crystal & system & theory & shortest interfacial N–Rh bond, adsorbate N to surface Rh [angstrom] & d_N–H of the adsorbed species [angstrom] \\
\hline
NH3 adsorbed on Rh(111) precovered with 11.9 F per nm² & 1.01 nm² cell & rev-vdW-DF2 & 2.08 & 1.03 \\